DFT results

r2SCAN + SOC predicts that Ba3SiS5 (space group I4/mcm) has a spin-orbit-induced spin splitting in the valence band of 0.00 meV, a linear-in-k valence-band spin-splitting parameter of 0.00 eV Å, a magnitude of the conduction-band spin splitting of 0.00 meV and a conduction band spin splitting parameter αc of 0.00 eV Å.

r2SCAN + SOC predicts that C9H8Cl2O (space group #14) has a spin-orbit-induced spin splitting in the valence band of 0.00 meV, a linear-in-k valence-band spin-splitting parameter of 0.00 eV Å, a magnitude of the conduction-band spin splitting of 0.00 meV and a conduction band spin splitting parameter αc of 0.00 eV Å.

r2SCAN + SOC gives Ba2ZrOSe3 (space group Immm) a spin-orbit-induced spin splitting in the valence band of 0.00 meV, a linear-in-k valence-band spin-splitting parameter of 0.00 eV Å, a magnitude of the conduction-band spin splitting of 0.00 meV and a conduction band spin splitting parameter αc of 0.00 eV Å.

r2SCAN + SOC gives KYBeF6 (space group #11) a spin-orbit-induced spin splitting in the valence band of 0.00 meV, a linear-in-k valence-band spin-splitting parameter of 0.00 eV Å, a magnitude of the conduction-band spin splitting of 0.00 meV and a conduction band spin splitting parameter αc of 0.00 eV Å.

r2SCAN + SOC predicts that RbCu(BF4)2 (space group #148) has a spin-orbit-induced spin splitting in the valence band of 0.00 meV, a linear-in-k valence-band spin-splitting parameter of 0.00 eV Å, a magnitude of the conduction-band spin splitting of 0.00 meV and a conduction band spin splitting parameter αc of 0.00 eV Å.

r2SCAN + SOC predicts that K4OSe (space group #14) has a spin-orbit-induced spin splitting in the valence band of 0.00 meV, a linear-in-k valence-band spin-splitting parameter of 0.00 eV Å, a magnitude of the conduction-band spin splitting of 0.00 meV and a conduction band spin splitting parameter αc of 0.00 eV Å.

r2SCAN + SOC predicts that CaZrO3 (space group Pnma) has a spin-orbit-induced spin splitting in the valence band of 0.00 meV, a linear-in-k valence-band spin-splitting parameter of 0.00 eV Å, a magnitude of the conduction-band spin splitting of 0.00 meV and a conduction band spin splitting parameter αc of 0.00 eV Å.

r2SCAN + SOC gives CsCaScBr6 (space group #149) a spin-orbit-induced spin splitting in the valence band of 0.00 meV and a magnitude of the conduction-band spin splitting of 17 meV.

r2SCAN + SOC gives monoclinic WO3 (space group #14) a spin-orbit-induced spin splitting in the valence band of 0.00 meV, a linear-in-k valence-band spin-splitting parameter of 0.00 eV Å, a magnitude of the conduction-band spin splitting of 0.00 meV and a conduction band spin splitting parameter αc of 0.00 eV Å.

r2SCAN + SOC predicts that LiLu(CO3)2 (space group #148) has a spin-orbit-induced spin splitting in the valence band of 0.00 meV, a linear-in-k valence-band spin-splitting parameter of 0.00 eV Å, a magnitude of the conduction-band spin splitting of 0.00 meV and a conduction band spin splitting parameter αc of 0.00 eV Å.

r2SCAN + SOC predicts that Ba3ScAs3 (space group #14) has a spin-orbit-induced spin splitting in the valence band of 0.00 meV, a linear-in-k valence-band spin-splitting parameter of 0.00 eV Å, a magnitude of the conduction-band spin splitting of 0.00 meV and a conduction band spin splitting parameter αc of 0.00 eV Å.

r2SCAN + SOC predicts that RbCeAuTe3 (space group #63) has a spin-orbit-induced spin splitting in the valence band of 0.00 meV, a linear-in-k valence-band spin-splitting parameter of 0.00 eV Å, a magnitude of the conduction-band spin splitting of 0.00 meV and a conduction band spin splitting parameter αc of 0.00 eV Å.

r2SCAN + SOC predicts that WMo2Te4Se2 (space group #187) has a spin-orbit-induced spin splitting in the valence band of 210 meV and a magnitude of the conduction-band spin splitting of 19 meV.

r2SCAN + SOC gives NaCuBr4 (space group #14) a spin-orbit-induced spin splitting in the valence band of 0.00 meV, a linear-in-k valence-band spin-splitting parameter of 0.00 eV Å, a magnitude of the conduction-band spin splitting of 0.00 meV and a conduction band spin splitting parameter αc of 0.00 eV Å.

r2SCAN + SOC gives La2AtBr5 (space group #6) a spin-orbit-induced spin splitting in the valence band of 2 meV, a linear-in-k valence-band spin-splitting parameter of 0.12 eV Å and a magnitude of the conduction-band spin splitting of 1 meV.

r2SCAN + SOC predicts that C7H3BrFNO3 (space group #4) has a spin-orbit-induced spin splitting in the valence band of 1 meV and a magnitude of the conduction-band spin splitting of 2 meV.

r2SCAN + SOC predicts that NaSrBeF5 (space group #15) has a spin-orbit-induced spin splitting in the valence band of 0.00 meV, a linear-in-k valence-band spin-splitting parameter of 0.00 eV Å, a magnitude of the conduction-band spin splitting of 0.00 meV and a conduction band spin splitting parameter αc of 0.00 eV Å.

r2SCAN + SOC gives LaSe2 (space group Pma2) a spin-orbit-induced spin splitting in the valence band of 20 meV and a magnitude of the conduction-band spin splitting of 0.00 meV.

r2SCAN + SOC gives Rb2PbSnCl6 (space group #14) a spin-orbit-induced spin splitting in the valence band of 0.00 meV, a linear-in-k valence-band spin-splitting parameter of 0.00 eV Å, a magnitude of the conduction-band spin splitting of 0.00 meV and a conduction band spin splitting parameter αc of 0.00 eV Å.

r2SCAN + SOC gives Ge(PO4)F (space group #62) a spin-orbit-induced spin splitting in the valence band of 0.00 meV, a linear-in-k valence-band spin-splitting parameter of 0.00 eV Å, a magnitude of the conduction-band spin splitting of 0.00 meV and a conduction band spin splitting parameter αc of 0.00 eV Å.

r2SCAN + SOC predicts that C15H13N3OS2 (space group #2) has a spin-orbit-induced spin splitting in the valence band of 0.00 meV, a linear-in-k valence-band spin-splitting parameter of 0.00 eV Å, a magnitude of the conduction-band spin splitting of 0.00 meV and a conduction band spin splitting parameter αc of 0.00 eV Å.

r2SCAN + SOC gives La5C2I9 (space group P-1) a spin-orbit-induced spin splitting in the valence band of 0.00 meV, a linear-in-k valence-band spin-splitting parameter of 0.00 eV Å, a magnitude of the conduction-band spin splitting of 0.00 meV and a conduction band spin splitting parameter αc of 0.00 eV Å.

r2SCAN + SOC predicts that Ga2Al2GeO8 (space group C2/m) has a spin-orbit-induced spin splitting in the valence band of 0.00 meV, a linear-in-k valence-band spin-splitting parameter of 0.00 eV Å, a magnitude of the conduction-band spin splitting of 0.00 meV and a conduction band spin splitting parameter αc of 0.00 eV Å.

r2SCAN + SOC predicts that C12H6O3 (space group #15) has a spin-orbit-induced spin splitting in the valence band of 0.00 meV, a linear-in-k valence-band spin-splitting parameter of 0.00 eV Å, a magnitude of the conduction-band spin splitting of 0.00 meV and a conduction band spin splitting parameter αc of 0.00 eV Å.